Calculated properties

When an O atom (neighbours Zn at 2.03 Å (which has 5 O), In at 2.04 Å (4 O), Zn at 2.04 Å (4 O), Zn at 2.15 Å (4 O); 2.38 Å from the defect) at an O vacancy holding one H (charge +1; as H on metal; the missing O was bonded to 1 In, 1 Ga and 1 Zn; nearest metals Ga at 1.8 Å, Zn at 2.1 Å, In at 2.4 Å, Zn at 3.0 Å and Ga at 3.5 Å) in InGaZnO₄ in the amorphous state is calculated with r2SCAN (remark: not checked against measurements; a learned potential made the glass; includes a lasting rearrangement of the glass; without the cell's charged background, about 0.2 eV higher per unit of positive charge; with the core hole its sign may differ), the initial-state O 1s binding-energy shift (relative to its element's mean in the defect-free film) is 0.52 eV and the initial-state O 1s binding-energy shift (relative to the same atom without the defect) is 0.83 eV.